gaseous WCl5(OSiMe3)⁺, doublet, cation of: pentachloro(trimethylsiloxo)tungsten; ωB97X-D3(BJ) (remark: the ion is at best metastable); highest Cl Hirshfeld spin population: 0.55; Hirshfeld spin population summed over the trimethylsilanolate ligand: 0.00